First-principles data

crystal & space group & functional & result \\
\hline
La$_{2}$IrAuC (lanthanum iridium gold carbide) & P4/mmm, no. 123 & r2SCAN & average Bader volume per La atom 21.6 Å^3; average Bader volume per Ir atom 25.4 Å^3; average Bader volume per Au atom 31.2 Å^3; average Bader volume per C atom 11.8 Å^3 \\
AgMnF₆ & P-1 & r2SCAN+U & average Bader volume per Ag atom 15.0 Å^3; average Bader volume per Mn atom 6.2 Å^3; average Bader volume per F atom 13.4 Å^3 \\
Zr$_{2}$TiCo$_{3}$ intermetallic & Imma, no. 74 & r2SCAN & average Bader volume per Zr atom 14.1 Å^3; average Bader volume per Ti atom 10.6 Å^3; average Bader volume per Co atom 18.0 Å^3 \\
SrNi$_{5}$Ge$_{3}$ (strontium nickel germanide) & Cmcm, no. 63 & r2SCAN & average Bader volume per Sr atom 18.0 Å^3; average Bader volume per Ni atom 13.3 Å^3; average Bader volume per Ge atom 16.8 Å^3 \\
Cd(NO$_{3}$)$_{2}$·4H$_{2}$O & Fdd2, no. 43 & r2SCAN+rVV10 & average Bader volume per N atom 5.5 Å^3; average Bader volume per H atom 1.7 Å^3; average Bader volume per Cd atom 13.8 Å^3; average Bader volume per O atom 15.2 Å^3 \\
HfZr$_{2}$N (hafnium zirconium nitride) & Immm, no. 71 & r2SCAN & average Bader volume per Hf atom 22.3 Å^3; average Bader volume per Zr atom 18.9 Å^3; average Bader volume per N atom 12.4 Å^3 \\
Sr$_{2}$ZnHfS$_{5}$ (strontium zinc hafnium sulfide) & Cmc2$_{1}$, no. 36 & r2SCAN & average Bader volume per Sr atom 18.5 Å^3; average Bader volume per Zn atom 12.9 Å^3; average Bader volume per Hf atom 12.5 Å^3; average Bader volume per S atom 28.6 Å^3 \\
IrOSbY & P4/nmm, no. 129 & r2SCAN & average Bader volume per Y atom 14.1 Å^3; average Bader volume per Ir atom 21.4 Å^3; average Bader volume per Sb atom 24.6 Å^3; average Bader volume per O atom 13.4 Å^3 \\
Al$_{2}$O$_{11}$Se$_{4}$ & Pc, no. 7 & r2SCAN & average Bader volume per Al atom 3.2 Å^3; average Bader volume per Se atom 15.5 Å^3; average Bader volume per O atom 14.2 Å^3 \\
Zr5Al3S & P63/mcm & r2SCAN & average Bader volume per Zr atom 17.1 Å^3; average Bader volume per Al atom 24.5 Å^3; average Bader volume per S atom 19.1 Å^3 \\
CoNi$_{5}$As (cobalt nickel arsenide) & P4/mmm, no. 123 & r2SCAN & average Bader volume per Co atom 10.6 Å^3; average Bader volume per Ni atom 11.2 Å^3; average Bader volume per As atom 15.3 Å^3 \\
Nb5GaGe2 & I4/mcm & r2SCAN & average Bader volume per Nb atom 15.8 Å^3; average Bader volume per Ga atom 16.2 Å^3; average Bader volume per Ge atom 19.2 Å^3 \\
Sr2Au3Zn4Sn & P-4m2 & r2SCAN & average Bader volume per Sr atom 19.3 Å^3; average Bader volume per Au atom 28.4 Å^3; average Bader volume per Zn atom 16.8 Å^3; average Bader volume per Sn atom 25.8 Å^3 \\
Mg$_{6}$Ag$_{10}$Zn intermetallic & P-31m, no. 162 & r2SCAN & average Bader volume per Mg atom 6.2 Å^3; average Bader volume per Ag atom 24.8 Å^3; average Bader volume per Zn atom 22.5 Å^3 \\
Y$_{3}$Sc$_{4}$S$_{8}$ (yttrium scandium sulfide) & C2/m, no. 12 & r2SCAN & average Bader volume per Y atom 14.3 Å^3; average Bader volume per Sc atom 11.1 Å^3; average Bader volume per S atom 27.5 Å^3 \\
As$_{2}$Hf$_{3}$Sb$_{2}$Ti & P3m1, no. 156 & r2SCAN & average Bader volume per Hf atom 14.9 Å^3; average Bader volume per Ti atom 11.2 Å^3; average Bader volume per Sb atom 30.9 Å^3; average Bader volume per As atom 25.3 Å^3 \\